diamond cubic silicon (Fd-3m), substitutional nitrogen dopant next to the oxygen interstitial, charge state +1 by r²SCAN (remark: such values missed their lab check; one k-point can split like atoms by about 0.3 eV; the frozen core may make Si's shifts 10 to 20% too large) -> initial-state Si 2p core-level shift (CLS) in binding energy vs. pristine bulk, mean over 2 atoms 3.8 Å from the defect centre 0.02 eV, initial-state Si 2p core-level shift (CLS) in binding energy vs. pristine bulk, mean over 2 atoms 4.4 Å from the defect centre 0.35 eV, initial-state Si 2p BE shift vs. pristine bulk (one atom, 4.6 Å from defect center) 0.40 eV, initial-state Si 2p BE shift vs. pristine bulk (one atom, 4.8 Å from defect center) 0.11 eV